Calculations on the etch step (*O)SiF3 + CF2(g) → SiF3-CF2-*O (CF2 inserting into the Si-O back bond; once the site has reacted with 2 HF) on a-SiO2 with 4.1 OH/nm² (Si site, starting bonds (Å): F 1.56, F 1.57, F 1.57, O 1.60, cell 1.45 nm²) with r²SCAN+rVV10 (remark: one patch of a glass that a learned potential made; one site of one small amorphous model; the surface is metastable, as it has a lower form) yield a ZPE correction to the activation energy from the adsorbed state of 0.03 eV, a difference in zero-point vibrational energy between the transition state and the separated reactants of 0.06 eV, a zero-point correction to the adsorption energy before reaction of 0.04 eV and a zero-point vibrational energy correction to the reaction energy, separated reactants to product of 0.10 eV.